Calculated properties

Rb2BaPtO4 in I-4m2, tetragonal / GGA-PBEsol (remark: doubtful: a missing or small moment may come from starting with too little spin, or none) / ΔEf -1.44 eV atom⁻¹
Mg2SSe in Fmmm, orthorhombic / PET-MAD-S 1.6 (machine-learned potential) / relative energy vs. Pmmn ordering 0.089 meV/atom
As4SeO7 in P-1 / r2SCAN+D3(BJ) / calculated minimum vertical band gap 2.874 eV
dipotassium disulfide (KS) in P-62m, hexagonal / GGA-PBEsol / V/N 29.6 Å³ per atom